DFT results

Formula & Symmetry & System & Method & Remark & Result \\
\hline
SrGa$_2$Se$_2$Te$_2$ & Cccm, orthorhombic & on the lattice of BaGa2Se2Te2 & PBE0 & - & calculated band gap 2.65 eV \\
Nb$_5$Mo & Cmmm, orthorhombic & -3.6% uniaxial strain along [010], other dimensions held & DFT-PBEsol & - & density of electronic states g(E) within roughly 0.2 eV on either side of the Fermi level 1.119 states/eV per atom; elastic strain energy 16.90 meV per atom; applied uniaxial stress (σ > 0 for tension) -9.456 GPa \\
ScAuF$_4$ & P4/mmm, tetragonal & - & DFT (r2SCAN) & doubtful & hole eff. mass (directional harmonic avg.) 2.420 m₀ \\
CsRbGeCl$_4$ & I4mm, tetragonal & -1% uniaxial strain along [110] & hybrid DFT (HSE06) & - & lowest q = 0 optical phonon frequency ν$_{opt}$ (minus sign if imaginary) -122.1 cm⁻¹ \\
SrRuHgH6 & R3m & - & r²SCAN+D3(BJ)+SOC & doubtful & effective mass of electrons 1.99 m₀ \\
NaIrSe2 & R3m & - & MGGAC & - & calculated band gap 1.57 eV \\
Ba$_5$Se$_4$Te & I4/m, tetragonal & - & r²SCAN+rVV10 & - & V/N 37.5 Å³/atom \\
Hf3S4Te2 & C2/m & +2% biaxial strain in the (100) plane & DFT (LDA) & - & density of electronic states g(E) within roughly 0.2 eV on either side of the Fermi level 0.147 states/eV per atom \\